First-principles data

Calculations on the reaction Hf(NMe2)4 → C8H23HfN4* + H* (by C-H scission; Hf(NMe2)4 = tetrakis(dimethylamido)hafnium) at a full inhibitor layer of (3-aminopropyl)triethoxysilane (bound by APTES → SiC7H18NO2* + C2H5O*; 1.3 per nm²), less one molecule per cell, on bare W(110) slab (slab cell with a surface area of 1.48 nm²) with r2SCAN+rVV10 (remark: not checked against measurements; an unconfirmed saddle) yield an apparent barrier (transition state vs. separated reactants) of -1.95 eV, an activation energy from the adsorbed state of 0.58 eV and an ETS(inhibited) − ETS(uninhibited), each at its best site of 1.67 eV.